DFT results

HSE06 hybrid DFT run on germanium, interstitial Cu (Cu_i) diffusion, charge state +1 (remark: The lowest form's or the saddle's largest moves, in the smaller cell and then in HSE06, add up to over 0.8 Å, so HSE06's value is less sure; In this method r2SCAN's two structures are level within 0.03 eV, so they probably aren't its own minimum and saddle, and its own barrier may be higher) finished: migration energy barrier for 3D percolation = 0.00 eV